1. Cu3Ir4Si2 [P-3m1]: HSE06 calculated VBM–CBM gap 0.00 eV
2. ordered Cs0.5Rb0.5NaZrO3 [Amm2]: PBE0-1/3+SOC calculated VBM–CBM gap 6.84 eV
3. NbMo7 [I4/mmm]: WC calculated VBM–CBM gap 0.00 eV
4. AgZnSH [R-3m]: HSE06 calculated VBM–CBM gap 2.67 eV
5. yttrium selenide fluoride [P6_3mc]: DD-r2SCANH calculated VBM–CBM gap 4.20 eV
6. ordered AlP0.25As0.75 [R3m]: HSE06 calculated VBM–CBM gap 2.08 eV
7. magnesium carbodiimide [R-3m]: HSE06 calculated VBM–CBM gap 1.62 eV
8. Fe3RuGa12 [Amm2]: HSE06 calculated VBM–CBM gap 0.75 eV
9. GaPbO3 [P-31m]: GW (G₀W₀@HSE06) (remark: doubtful) calculated VBM–CBM gap 1.01 eV
10. Ti2V [Cmcm]: HSE06 calculated VBM–CBM gap 0.00 eV
11. HfZrSnTe6 [P312]: rVV10 calculated VBM–CBM gap 0.00 eV
12. TiW3 [P4/nmm]: WC calculated VBM–CBM gap 0.00 eV